DFT results

AsGaInP (No. 25), (1,1) superlattice by PBE0@PBE => calculated energy gap 1.4 eV
PbSeSnTe (No. 11), (2,2) superlattice by DFT (PBEsol) => mean separation ⟨d⟩ between tin and its 6 closest neighbors 3.071 angstrom, mean separation ⟨d⟩ between lead and its 6 closest neighbors 3.124 angstrom
SnTe₂, nanosheet, 180°-twisted bilayer, Te-on-Sn stacking by r2SCAN+D3(BJ) (remark: doubtful) => work function 5.1 eV
Co₂Ni₂PdPt (No. 156), (1,1) superlattice by EAM (force field) => G_VRH 57.03 GPa, polycrystalline Young's modulus (Hill) 154.2 GPa, elastic constant C11 271.9 GPa, elastic constant C12 138.8 GPa, elastic constant C13 117.0 GPa, elastic constant C33 275.6 GPa
WSeTe, sheet, two layers, turned 180°, Se over W by DFT-LDA => calculated minimum direct band gap 0.730 eV
CoNiTe₄ (No. 164), (2,2) superlattice by DFT (PBEsol) => crystal density 8.013 g/cm3, average nearest-neighbor distance 2.539 angstrom, lattice constant a 3.789 angstrom, length of lattice vector c 20.94 angstrom, mean separation ⟨d⟩ between nickel and its 6 closest neighbors 2.549 angstrom, mean separation ⟨d⟩ between cobalt and its 6 closest neighbors 2.531 angstrom
SSeSr (No. 65), (1,1) superlattice by DFT (r2SCAN) => V/N 29 Å³/atom
MnS₂, nanosheet, bilayer, 0° twist, S atop Mn by PBE+D3(BJ) => average DOS within approximately ±0.2 eV of the Fermi level 0.348 states/eV per atom, spin polarization P close to the Fermi level -14.84 %, highest spin moment of any atom 2.654 Bohr magnetons, adhesion energy between the two layers 0.338 J/m2
CoCu₂Ni (No. 10), (1,1) superlattice by DFT (PBEsol) => net magnetic moment μ 0.6 μ_B/atom
FeMoCo3Pt3 (Pmm2), 2 + 2 superlattice by SevenNet-l3i5 (machine-learned potential) => E_f -0.1 eV/atom
Be2YNbSi2 (P-3m1) by optB88-vdW (remark: doubtful: it includes the strain energy of another functional's geometry) => E_f -0.5 eV/atom
AlCdCuMn (No. 99) by DFT-LDA => net magnetic moment μ 0.6 μ_B/atom
NTaW (No. 166), (4,4) superlattice by DFT-LDA => crystal density 17.08 g/cm3, average nearest-neighbor distance 2.147 angstrom, lattice constant a 2.906 angstrom, length of lattice vector c 60.41 angstrom, mean separation ⟨d⟩ between tantalum and its 3 closest neighbors 2.152 angstrom, mean separation ⟨d⟩ between tungsten and its 3 closest neighbors 2.145 angstrom
GaNb₆Sb (No. 200), (1,1) superlattice by DFT (PBE) (remark: doubtful) => average DOS within approximately ±0.4 eV of the Fermi level 1.053 states/eV per atom
CoGeRuZn (No. 216) by DFT-LDA (remark: doubtful: it includes the strain energy of another functional's geometry) => E_f -0.2 eV/atom
CdMgZn2Se2S2 (Cmm2), 1 + 1 superlattice by DFT (PBE) => mean separation ⟨d⟩ between sulfur and its 4 closest neighbors 2.458 angstrom
ordered ZnTe₀.₅S₀.₅ (No. 8) by DFT (r2SCAN) => mean separation ⟨d⟩ between tellurium and its 4 closest neighbors 2.599 angstrom
SSeW, nanosheet, bilayer, 0° twist, Se at the hollow site by DFT (PBE) (remark: doubtful) => electron affinity (EA) 4.6 eV
HfSSe, nanosheet, bilayer, 0° twist, S atop Se by DFT-LDA => calculated minimum direct band gap 1.342 eV
Bi₂STe₂, nanosheet, 180°-twisted bilayer, Te-on-Te stacking by rVV10 => calculated energy gap 0.7 eV
Se₂W, nanosheet, bilayer, 0° twist, Se at the hollow site by DFT (r2SCAN) (remark: doubtful) => ionization energy 5.2 eV
In2Te3, sheet, two layers, parallel, Te over a deeper Te by PBE+D3(BJ) => work function 5.2 eV
SbBiSeTe2, sheet by PBE+D3(BJ) (remark: doubtful) => electron affinity (EA) 4.3 eV
MgZnPI (Pc), 2 + 2 superlattice by SevenNet-l3i5 (machine-learned potential) => V/N 28 Å³/atom
Zr2NiPtGe2 (P-4m2), 3 + 3 superlattice by PET-OMat-S (machine-learned potential) => V/N 18 Å³/atom
FeBr2, sheet by r2SCAN+rVV10 => average DOS within approximately ±0.2 eV of the Fermi level 0.841 states/eV per atom, spin polarization P close to the Fermi level -100 %, highest spin moment of any atom 3.580 Bohr magnetons
AuBaBi (No. 194) by PET-OMAD-S (machine-learned potential) => G_VRH 22.66 GPa, polycrystalline Young's modulus (Hill) 57.47 GPa, elastic constant C11 99.05 GPa, elastic constant C12 44.20 GPa, elastic constant C13 22.41 GPa, elastic constant C33 41.60 GPa
CoNiTa₄ (No. 129), (2,2) superlattice by DFT (PBEsol) => average DOS within approximately ±0.4 eV of the Fermi level 1.239 states/eV per atom
CoFeNi₂PdPt₃ (No. 25), (1,1) superlattice by DFT (PBEsol) => average DOS within approximately ±0.4 eV of the Fermi level 1.166 states/eV per atom, spin polarization P close to the Fermi level -54.99 %, highest spin moment of any atom 3.142 Bohr magnetons
CoCu₃NiPt (No. 156), (2,2) superlattice by DFT (PBEsol) (remark: doubtful) => net magnetic moment μ 0.4 μ_B/atom
Cu₃NRh (No. 221) by MACE-MPA-0 (machine-learned potential) => V/N 12 Å³/atom
CsK3Cd2Hg2Sb4 (P2/m), 2 + 2 superlattice by PET-MAD-S 1.6+D3(BJ) (machine-learned potential) => K_0 25 GPa